Simulation summary

Calculations on Co migration by the interstitial mechanism in hexagonal La2O3 [P-3m1] (path: the lowest for long-range travel within one plane, charge +1) with PBEsol (remark: the supercell may bias an open shell's anisotropy; not checked against measurements) yield a rate of change of the diffusion barrier with equibiaxial tensile strain in the (001) plane of -84 meV/%, a min. dE_m/dε over orientations (uniaxial stress ∥ [100], tensile ε > 0) of -40 meV/% and a largest (most positive) strain coefficient of the migration energy among orientations, under uniaxial tension along [100] of 28 meV/%.
With r2SCAN, we obtain for interstitial Ni diffusion in hafnon (HfSiO4) (path: the lowest for long-range travel along one line, charge +2) (remark: the supercell may bias an open shell's anisotropy; not checked against measurements) a rate of change of the diffusion barrier with equibiaxial tensile strain in the (001) plane of -91 meV/% and a strain derivative of the migration barrier for uniaxial stress along [100] (tensile strain positive) of -43 meV/%.
Calculations on interstitial Fe diffusion in monoclinic ZrO2 [P21/c, no. 14] (path: the lowest for long-range travel along one line, charge +3) with PBEsol (remark: a change of spin could lower the barrier; a rival form or path lies close; the supercell may bias an open shell's anisotropy; not checked against measurements) yield a rate of change of the diffusion barrier with equibiaxial tensile strain in the (001) plane of 37 meV/% and a strain derivative of the migration barrier for uniaxial stress along [100] (tensile strain positive) of 35 meV/%.
Calculations on Cu migration by the interstitial mechanism in ZrSiO4 [I41/amd] (path: the lowest for long-range travel along one line, charge +2) with r2SCAN (remark: the supercell may bias an open shell's anisotropy; not checked against measurements) yield a rate of change of the diffusion barrier with equibiaxial tensile strain in the (001) plane of -25 meV/% and a strain derivative of the migration barrier for uniaxial stress along [100] (tensile strain positive) of -12 meV/%.